Computed values

crystal & symmetry & system & experiment & functional & remark & result \\
\hline
Zr4BN2 & C2/m & - & - & r²SCAN+rVV10 & - & surface energy weighted by Wulff facet area fractions 2.05 J/m2; Wulff area fraction of the main facet family 44 %; degree of flatness of the equilibrium particle shape 1.14; particle elongation (Gibbs–Wulff construction) 1.03; Wulff crystal sphericity 0.88; formation energy of a 5-nanometer particle -1.124 eV/atom \\
BiSbTe3 & R3m & - & - & r²SCAN+D4 & - & particle elongation (Gibbs–Wulff construction) 1 \\
Ag-Zn-Ga compound Ag2ZnGa & Pmm2 & - & - & DFT (r2SCAN) & - & shear modulus 17 GPa; tensile modulus 48 GPa \\
Pd3Ag2S & P4132 & (211) surface & - & DFT (r2SCAN) & - & surface formation energy 0.9 J/m2 \\
lithium tantalum oxide (Li2Ta4O11) & R-3c & - & - & hybrid DFT (HSE06) & - & computed smallest valence-to-conduction band separation at the same k-point 5.18 eV; computed SOC-corrected band gap 4.89 eV \\
CaGa5 & P6/mmm & (11-22) surface & - & DFT-LDA & - & surface formation energy 0.7 J/m2 \\
SrNi2(AsO4)2 & R-3 & - & - & r²SCAN+U & - & volumetric swelling on lithium uptake 3.4 %; average Li insertion potential vs. Li metal 1.53 V; decomposition energy after filling with lithium (negative if stable) 184 meV/atom; avg. E_bind per interstitial Li atom 1.53 eV \\
Mg8InSb7F40 & P1 & start: r²SCAN & - & GW (G0W0@r²SCAN) & - & computed bandgap energy 7.5 eV \\
CrO(PO4) & P4/n & scheme: MBD-FI, parts: layers & - & HSE06+MBD-FI (on r²SCAN+rVV10's structures) & - & exfoliation energy E_exf from HSE06 with the MBD-FI dispersion correction 18.4 meV/Å² \\
chalcopyrite AIS & - & - & band gap = 1.87 eV (chalcopyrite, direct), density = 5 g/cm³ (chalcopyrite, X-ray) & hybrid DFT (HSE06) & - & computed smallest valence-to-conduction band separation at the same k-point 1.52 eV; calculated density 4.80 g/cm³; decomposition energy ΔE_d (compound minus competing phases) -63 meV/atom \\
Zr-Ti-Be compound ZrTi4Be5 & P4/mmm & (1 0 1) surface & - & DFT (r2SCAN) & - & surface formation energy 2.6 J/m2 \\
MgO2 & Pa-3 & - & - & DFT (r2SCAN) & - & high-frequency dielectric constant 2.85; minimum optical phonon frequency at q = 0 227 cm-1; wavenumber of the highest vibrational mode at the Brillouin zone center with TO–LO splitting 909 cm-1 \\
scheelite-type BaMoO4 & I41/a & neutral O vacancy & - & r²SCAN with the RPA's correction & - & formation energy of a neutral O vacancy including the random phase approximation correction 5.00 eV \\
La-Rh-Zn compound La2RhZn & Amm2 & - & - & DFT (r2SCAN) & the magnetic order is undecided & total magnetic moment per atom 0.1 Bohr magnetons per atom \\
Ag16Zn8CrSn7Te8S24 & Cm & (1 1 -2) surface & - & r²SCAN+rVV10 & may be polar & surface formation energy 0.6 J/m2 \\
tantalum germanide (TaGe) & P213 & C at an interstitial site & - & DFT (r2SCAN) & - & binding energy (BE) of one additional C atom -2.30 eV; V(host + one C atom) − V(host) 7.8 Å3; net cell magnetic moment change ΔM for one added C atom 0.00 μB \\
cubic zirconium mononitride & - & - & shear modulus = 157 GPa (cubic rocksalt), Young's modulus = 510 GPa (fcc) & DFT (PBEsol) & - & shear modulus 159 GPa; tensile modulus 400 GPa \\
dysprosium molybdenum selenide (DyMo6Se8) & R-3 & - & - & DFT (r2SCAN) & - & volume per atom 21 A^3/atom \\
calcium zinc titanium oxide (CaZnTi2O6) & R3 & neutral O monovacancy, O-rich & - & DFT (r2SCAN) & - & ΔE_f 5.5 eV \\
Pb2GeTeSe2 & P3m1 & - & - & hybrid DFT (HSE06) & - & computed bandgap energy 0.9 eV \\
tungsten nickel phosphide (WNiP) & P-62m & - & - & DFT (r2SCAN) & - & shear modulus 93 GPa; tensile modulus 250 GPa \\
RbNaTe5 & Cm & - & - & r²SCAN+rVV10 & - & formation energy per atom -0.5 eV/atom \\
Sm-Er-Ga compound Sm2ErGa2 & P4/mbm & (3 0 1) surface & - & DFT (r2SCAN) & - & surface formation energy 1.3 J/m2 \\
Hf36AgGe12N12 & Pm & no spin & - & DFT (r2SCAN) & - & formation energy per atom -1.1 eV/atom \\